Calculated properties

PbS (space group C2/m) by r2SCAN, averaged at 300 K => ⟨mh*⟩ 0.41 m_e; vs experiment: PbS (Fm-3m): hole mass 0.1 m_e (approximate)